Simulation summary

Compound	Symmetry	Case	Theory	Result
HfTiZr2N4	Cm	m/n superlattice, m = 1, n = 1	PBE	mean distance from Hf to its 6 nearest neighbours 2.251 Å; mean distance from Ti to its 6 nearest neighbours 2.223 Å
HfTiSi2O8	Cmmm	m/n superlattice, m = 1, n = 1	PBE	mean distance from Hf to its 6 nearest neighbours 2.065 Å
HfGeSi2O8	Pmm2	m/n superlattice, m = 2, n = 2	PBEsol	mean distance from Hf to its 6 nearest neighbours 2.016 Å
HfTiO4	Pmma	m/n superlattice, m = 2, n = 2	PBEsol	mean distance from Hf to its 6 nearest neighbours 2.063 Å
HfZrO4	Pmma	2 + 2 superlattice	PBE	mean distance from Hf to its 6 nearest neighbours 2.091 Å
HfZrS2SeTe	Pm	m/n superlattice, m = 2, n = 2	r2SCAN+D3(BJ)	mean distance from Hf to its 6 nearest neighbours 2.656 Å; mean distance from Zr to its 6 nearest neighbours 2.677 Å
HfTiSiGe	Pm	-	r2SCAN	mean distance from Hf to its 6 nearest neighbours 2.730 Å
Hf2CN	C2/m	-	r2SCAN	mean distance from Hf to its 6 nearest neighbours 2.293 Å